Computed values

* B₄NbTa₂ (Immm): r2SCAN, with independent particles k (film, λ = 365 nm) 2.51, film RI at 365 nm 2.80
* 1T-iridium ditelluride: r2SCAN+D4, with independent particles k (film, λ = 365 nm) 2.52, film RI at 365 nm 2.22
* CoMn₃Si₄ (R3): r2SCAN, with independent particles k (film, λ = 365 nm) 1.86, film RI at 365 nm 2.96
* Cu₅LaSc₄ (P4/mmm): r2SCAN, with independent particles k (film, λ = 365 nm) 2.01, film RI at 365 nm 2.34
* Au₂SeSiTe₂ (Imm2): r2SCAN+rVV10, with independent particles k (film, λ = 365 nm) 1.80, film RI at 365 nm 2.96
* Ti2VO4 (Fdd2): r2SCAN+U with the gap of HSE06, with independent particles k (film, λ = 365 nm) 0.86, film RI at 365 nm 2.26
* Y2MgPd3 (P4/mmm): r2SCAN, with independent particles k (film, λ = 365 nm) 1.74, film RI at 365 nm 1.93
* Ca₁₆N₇O₄₁Ta₇Zr₉ (P1): r2SCAN with the gap of HSE06, with independent particles k (film, λ = 365 nm) 0.00, film RI at 365 nm 2.37
* Ni3InN (Pm-3m): r2SCAN, with independent particles k (film, λ = 365 nm) 1.62, film RI at 365 nm 2.96
* PrTa3O9 (P21/m): r2SCAN with the gap of HSE06, with independent particles k (film, λ = 365 nm) 0.00, film RI at 365 nm 2.28
* Cu2Sb-type dimanganese antimonide: r2SCAN, with independent particles k (film, λ = 365 nm) 1.96, film RI at 365 nm 2.92
* PdSbSnSr (Cmcm): r2SCAN+rVV10, with independent particles k (film, λ = 365 nm) 1.96, film RI at 365 nm 1.89